Computed values

formula; space group; theory; remark; ΔEf [eV per atom]
RbScS2 (rubidium scandium sulfide); No. 160; hybrid DFT (HSE06); -; -1.91
intermetallic Au3CuIn; No. 156; r²SCAN-L; doubtful: it includes the strain energy of another functional's geometry; 0.00